DFT results

DFT-HSE06 gives a Ga dangling-bond centre with two As and one O neighbours near the interface of Al2O3 and cation-terminated In0.5Ga0.5As(001) (0.5 Å into the In0.5Ga0.5As from interface 1, the upper cation-terminated (001) face of In0.5Ga0.5As against Al2O3, total charge 0, reaction: among the atoms of Ga-H + HCl, a step that breaks Cl-H and forms In-Cl, Al-O and H-H) (remark: one path at one site in one model; the H2 is bound to the site; an end point may not be fully relaxed; the products have a lower arrangement; not checked against measurements) a FS energy vs. lone neutral passivated center and HCl(g) of 0.26 eV.